Computed values

## nickel (111) surface, bare before adsorption, with 4.8 × 10¹⁴ Cl atoms/cm² adsorbed, periodic surface cell, 0.62 nm² in area
r²SCAN+rVV10 results
remark: from a provisional projection; its electronic state is in doubt
initial-state average ICOHP of the back bonds to Ni left unbroken, for surface Ni that gains 1 added Cl neighbours: -1.09 eV
post-modification mean ICOHP of surviving Ni-Ni back bonds at surface Ni bonded to 1 added Cl: -1.02 eV

## F adsorbed on clean NiAl(110), coverage 13.0 nm⁻², periodic surface cell, 0.92 nm² in area
r²SCAN+rVV10 results
remark: a rebuilt layer, which a real surface needn't reach; from a provisional projection
pre-modification mean ICOHP of the back bonds to Ni that survive, at surface Al that becomes bonded to 1 added F: -1.30 eV
ICOHP_avg,after of retained Al–Ni back bonds for surface Al coordinated by 1 added F: -1.39 eV